{"compound": "Cu5Si", "space_group": "P-62m, #189", "system": "-3% uniaxial strain along [11-20]", "method": "r²SCAN", "mean strain normal to the load axis [%]": 1.322}
{"compound": "AlHg2I4In", "space_group": "P1, #1", "system": "+1.5% biaxial strain in the (001) plane", "method": "GGA-PBEsol", "unit-cell parameter a [Å]": 6.826, "unit-cell parameter b [Å]": 6.937, "cell length c [Å]": 7.286, "volumetric mass density [g/cm^3]": 5.812, "average nearest-neighbour interatomic distance [Å]": 2.749, "minimum distance from Al to its nearest neighbors [Å]": 2.536}
{"compound": "Au2K3P2Rb", "space_group": "Pm, #6", "method": "WC", "electron effective mass m* [m0]": 0.28}
{"compound": "CsCuC2", "space_group": "P42/mmc", "system": "+1.5% uniaxial strain along [110]", "method": "MS-B86bl", "mean atomic volume [A^3/atom]": 29.9}
{"compound": "CdRh", "space_group": "P2_13, #198", "system": "on the lattice of RhSn", "method": "r²SCAN", "average nearest-neighbour interatomic distance [Å]": 2.728, "average distance from the Cd site to its 13 nearest neighbors [Å]": 2.956}
{"compound": "TaIr2Ga", "space_group": "I4/mmm", "method": "GGA-PBEsol", "mean atomic volume [A^3/atom]": 14.8}
{"compound": "Ti3ZnC", "space_group": "Pm-3m", "method": "GGA-PBEsol", "average DOS within approximately ±0.2 eV of the Fermi level [states/eV per atom]": 0.617, "G_VRH [GPa]": 115.1, "Hill-averaged Young's modulus [GPa]": 279.1, "C11 [GPa]": 368.3, "C12 [GPa]": 58.61, "C44 [GPa]": 94.21}
{"compound": "Ag4Hg", "space_group": "Immm", "method": "GGA-PBEsol", "K0 [GPa]": 110}
{"compound": "γ-TiAl", "space_group": "P4/mmm", "system": "+2.4% shear strain between [001] and [110]", "method": "PET-OMAD-S (machine-learned potential)", "lowest Γ-point phonon frequency excluding acoustic modes (imaginary reported as negative) [cm-1]": 263.2}
{"compound": "MgCu2S2", "space_group": "R-3m", "method": "HSE12s", "calculated band gap [eV]": 2.19}
{"compound": "RbK3N4F2", "space_group": "Cm", "system": "at 15 GPa", "method": "r²SCAN", "maximum first-shell bond length around rubidium [Å]": 2.896, "(V − V0)/V0 [%]": -25.93}
{"compound": "LiNaRb2Te2", "space_group": "P-4m2, #115", "method": "PET-OMat-S (machine-learned potential)", "heat of formation [eV/atom]": -1.03}